Within r2SCANh, of the electrons alone, at long wavelengths, BaSr3Zr4O12 [I4mm] is found to have a birefringence magnitude of 0.007 and a refr. index of 2.023.
Within r²SCAN, Ni₈Mo [I4/mmm, no. 139] is found to have an average volume per atom of 10.9 A^3/atom.
Within r²SCAN, SrPtSi [P213] is found to have an rms electron velocity at the Fermi level of 6.25 10⁵ m/s, an ωp (E ∥ a) of 2.78 eV, a plasma frequency along the b axis of 2.78 eV and a c-axis plasma frequency of 2.78 eV.
The (210) face of ordered Mg₀.₇₅Zn₀.₂₅S [P4̄3m, no. 215] was studied in r²SCAN, where its surface formation energy equals 0.87 J/m2.
SrRh2As2 [I4/mmm] was studied in r²SCAN, where its modulus of rigidity equals 33 GPa and its elastic modulus equals 88 GPa.
Within r2SCAN+rVV10, InMgSc [P6̄2m, no. 189] is found to have an energy width of the hyperbolic regime of 0.00 eV, a chroma C* of 4, a CIE L* of 81, an a* of 2, a b* of 4 and a lowest of the three principal plasma energies of 1.52 eV.
Within r²SCAN, AlCa₂F₇ [Pnma, no. 62] is found to have a modulus of rigidity of 21 GPa and an elastic modulus of 58 GPa.
beta-BeO was studied in PBEsol, with HSE06's band energies, where its percentage of hole resistivity due to acoustic phonon scattering (rounded to the nearest 5%) equals 10 %, its τm (holes) equals 78 fs, its hole mobility parallel to the c axis of a uniaxial crystal equals 50 cm²/(V s), its mobility of holes along the most favourable axis, computed using full matrix elements equals 100 cm²/(V s), its p-type Seebeck coefficient magnitude predicted by that model for 10¹⁸ carriers/cm³ equals 580 μV/K and its hole DOS effective mass from the HSE06 band structure equals 3.40 m₀.
Within r²SCAN, Mg₆Se₅S [C2/m, no. 12] is found to have a bulk modulus B of 68 GPa.
The (001) face of In₃Hg₂Ag₃Te₈ [P4̄, no. 81] was studied in r2SCAN+rVV10, where its surface formation energy equals 0.24 J/m2.
Cu3Mn3O8 [P43212] was studied in r2SCAN+U, where its average volume per atom equals 10.2 A^3/atom.
Within r2SCAN, with independent particles, Ti3CBi [Cmcm] is found to have a film extinction coefficient at 193 nm of 2.44, a film refractive index at 193 nm of 1.46 and a thickness needed to block 193 nm light to OD 3 of 44 nm.
Within evGW0 from r2SCAN, Bi₄As₂Se₃ [P3̄m1, no. 164] is found to have an evGW0 direct band gap of 0.81 eV.
Zn₃Pd₁₃ [Amm2, no. 38] was studied in r²SCAN, where its magnetic moment per atom equals 0.00 μ_B/atom.
AlGe [F-43m] was studied in r²SCAN, where its magnetic moment per atom equals 0.00 μ_B/atom.
LiI [P6₃/mmc, no. 194] was studied in r2SCAN+rVV10, where its bulk modulus B equals 23 GPa. In the lab, LiI (Fm-3m) shows a bulk modulus of 17.1 GPa (ultrasonics).
BaZn2O3 [Cmc21] was studied in r2SCANh, where its average volume per atom equals 14.8 A^3/atom.
Within r²SCAN, DyKS₂ [R3̄m, no. 166] is found to have a lattice thermal conductivity along the most conductive direction at 300 K (BTE, r2SCAN) of 5.66 W/mK.
The (103) surface of GeTe2 [I-42d] was studied in r²SCAN, where its surface formation energy equals 0.28 J/m2.
NaH₂AsO₄·H₂O [P2₁2₁2₁, no. 19] was studied in r²SCAN, where its κph,a (300 K, r2SCAN BTE) equals 1.36 W/mK, its κL along b at 300 K (r2SCAN, phonon BTE) equals 1.72 W/mK, its lattice contribution to the c-axis thermal conductivity at 300 K from Boltzmann transport theory at the r2SCAN level equals 1.40 W/mK, its phonon mean-free-path at a normalised accumulated thermal conductivity of 0.5 at 300 K (Peierls–Boltzmann equation, r²SCAN) equals 9.7 nm, its Tr(κL)/3 of the isotopically pure material at 300 K (BTE, r2SCAN functional) equals 1.50 W/mK and its 4ph scattering rate Γ_4ph normalised by the total rate for heat-carrying modes at 300 K (BTE with r2SCAN force constants) equals 17.2 %.
Within r²SCAN, the (111) face of WSrBa₂O₆ [C2/m, no. 12] (remark: perhaps lowered by a distortion) is found to have a surface formation energy of 0.86 J/m2.
Within HSE06, chalcopyrite CuGaSe2 [I-42d] is found to have a calculated band gap of 1.41 eV. When it is measured, the band gap is 1.7 eV (chalcopyrite, 298 K).
Within r²SCAN, InZn [P6₃/mmc, no. 194] is found to have an E_form of 0.01 eV atom⁻¹.
Within HSE06, V₂O₅ [Pmmn, no. 59] is found to have a calculated band gap of 3.73 eV. Measurements on V2O5 (Pmmn) find a band gap of 2.2 eV (indirect).